CaSnSb2 [No. 140]
functional: r2SCAN+rVV10
Sn 5s electron count per atom (filled states): 1.5
normalized first moment of the occupied Sn 5s projected density of states about EF: -7.63 eV
Sn 5p electron count per atom (filled states): 2.4
Sb 5s electron count per atom (filled states): 1.8
normalized first moment of the occupied Sb 5s projected density of states about EF: -8.99 eV
Sb 5p electron count per atom (filled states): 3.9

Bi6WO12 [No. 148]
functional: HSE06
theoretical minimum direct band gap: 3.67 eV
theoretical E_gap with SO coupling: 2.83 eV
theoretical smallest same-k valence-to-conduction gap with SOC: 3.18 eV

CsNaPdBi2 [No. 63]
functional: HSE06
theoretical minimum direct band gap: 0.97 eV
theoretical E_gap with SO coupling: 0.52 eV
theoretical smallest same-k valence-to-conduction gap with SOC: 0.72 eV

C8H16FeN4Na2O4S2 [No. 14]
functional: r2SCAN+rVV10
mean atoms-in-molecules (AIM) basin volume for Na: 8.9 Å3
mean atoms-in-molecules (AIM) basin volume for Fe: 8.3 Å3
mean atoms-in-molecules (AIM) basin volume for C: 10.0 Å3
mean atoms-in-molecules (AIM) basin volume for O: 19.3 Å3
mean atoms-in-molecules (AIM) basin volume for N: 21.0 Å3
mean atoms-in-molecules (AIM) basin volume for H: 5.0 Å3

C14H14N4O2 [P-1]
functional: r2SCAN+rVV10 shifted to the HSE06 gap
index of refraction at 589 nm along a principal axis tilted 37° from b: 1.68
index of refraction at 589 nm along a principal axis tilted 28° from a: 1.79
refractive index at 38° from [001] at a wavelength of 589 nm: 1.94

GaAlO2 [No. 166]
functional: r2SCAN
O 2p electron count per atom (filled states): 5.1
normalized first moment of the occupied O 2p projected density of states about EF: -5.61 eV

C12H8N4O14Pr2 [No. 15]
functional: r2SCAN+rVV10
average Bader charge of Pr: 2.38 e
average Bader charge of C: 1.22 e
average Bader charge of O: -1.28 e
average Bader charge of N: -1.32 e
average Bader charge of H: 0.49 e

C16H12N2O [No. 4]
functional: r2SCAN+rVV10
N 2p electron count per atom (filled states): 3.1
normalized first moment of the occupied N 2p projected density of states about the VBM: -5.07 eV

Mg4Ag5Bi [No. 123]
functional: r2SCAN
modulus of rigidity: 20.6 GPa
E: 56.2 GPa
Poisson ratio: 0.36
crystallographic density Dx: 7.26 g/cm^3
inverse volume compressibility: 69.2 GPa
universal anisotropy index A^U: 2.1

CaIrSn [P4/nmm], 193Ir Mössbauer spectrum
functional: r2SCAN+rVV10
Ir Mössbauer isomer shift with respect to iridium metal: -0.59 mm/s

CuCd2V2O8 [No. 2]
functional: r2SCAN+U
total magnetic moment per atom: 0.00 μB per atom

Nb3WTe6Se2 [Imm2]
functional: r2SCAN+rVV10
4d-projected local density of states at the Fermi level per eV per niobium atom: 0.58
5d-projected local density of states at the Fermi level per eV per tungsten atom: 0.90
5s-projected local density of states at the Fermi level per eV per tellurium atom: 0.013
5p-projected local density of states at the Fermi level per eV per tellurium atom: 0.20
4p-projected local density of states at the Fermi level per eV per selenium atom: 0.15

Ca2Ag3Al4Sn [No. 115]
functional: r2SCAN
real part ε1 of the complex permittivity for 633 nm light: 3.9
imaginary part of the dielectric constant at a wavelength of 633 nm: 22

Rb2TlTaS4 [No. 82]
functional: r2SCAN+rVV10
Rb 4p electron count per atom (filled states): 6.0
normalized first moment of the occupied Rb 4p projected density of states about the VBM: -10.60 eV
Tl 6s electron count per atom (filled states): 1.9
normalized first moment of the occupied Tl 6s projected density of states about the VBM: -4.30 eV
Tl 6p electron count per atom (filled states): 0.9
Ta 5d electron count per atom (filled states): 3.6

Rb2Rh2NpS6 [C2/m]
functional: r2SCAN
volume: 24.1 Å³/atom

C7H3NF2 [No. 2]
functional: r2SCAN+rVV10 shifted to the HSE06 gap
n(0): 1.77
high-frequency dielectric constant: 3.12
optical constant n at 589 nm: 1.82
Δn(λ → ∞): 0.573
birefringence value (Δn) at λ = 589 nm: 0.645
Abbe's number: 20

SrCuCrSe3 [No. 11]
functional: r2SCAN
second-order elastic constant C11: 65.9 GPa
second-order elastic constant C12: 33.3 GPa
second-order elastic constant C13: 43.5 GPa
second-order elastic constant C22: 129 GPa
second-order elastic constant C23: 30.9 GPa
second-order elastic constant C33: 108 GPa

PdPtCuGa [No. 47]
functional: r2SCAN
4d-projected local density of states at the Fermi level per eV per palladium atom: 0.097
5d-projected local density of states at the Fermi level per eV per platinum atom: 0.12
3d-projected local density of states at the Fermi level per eV per copper atom: 0.060
4s-projected local density of states at the Fermi level per eV per gallium atom: 0.094
4p-projected local density of states at the Fermi level per eV per gallium atom: 0.15

CsK3Cd2Sn2 [No. 6]
functional: r2SCAN shifted to the HSE06 gap
n(0): 3.31
high-frequency dielectric constant: 11.0
optical constant n at 589 nm: 3.81
Δn(λ → ∞): 0.809
birefringence value (Δn) at λ = 589 nm: 1.572
direct absorption onset at α = 1 μm⁻¹: 0.76 eV

Ba5BiP2 [No. 140]
functional: r2SCAN+rVV10
product of resistivity and electron mean free path along the least favourable axis: 608 ×10⁻¹⁶ Ω m²
spin polarization of the current: 87 %

VPd2Au6 [No. 12]
functional: r2SCAN
unscreened plasma frequency: 3.50 eV
rms Fermi velocity ⟨v_F²⟩^(1/2): 4.54 ×10⁵ m/s
resistivity–mean free path product (ρλ): 20.3 ×10⁻¹⁶ Ω m²
lowest plasma frequency ωp: 3.39 eV
ωp,max: 3.58 eV
ρλ along the most favorable axis: 19.4 ×10⁻¹⁶ Ω m²

CuTa2O6 (copper(II) tantalate) [No. 71]
functional: r2SCAN+U
nearest-neighbour bond length d(Ta–O): 1.94 Å
nearest-neighbour bond length d(Cu–O): 1.97 Å

ScHf4P5 [No. 166]
functional: r2SCAN
L* (CIELAB colour): 66
a*: 2
b* value: 0.00
chroma C*: 2

RbNiH3 [No. 194]
functional: r2SCAN
nearest-neighbour bond length d(Ni–H): 1.68 Å
nearest-neighbour bond length d(Rb–H): 2.97 Å